Computed values

[HISS] ordered Mg₀.₅Zn₀.₅SiO₃(001) surface (space group C2/c, #15), 7.4 Å slab: VBM depth below vacuum = 7.99 eV
[r2SCAN] RbCuO2 (space group C2/c), (100) surface, 15.9 Å film: VBM depth below vacuum = 4.98 eV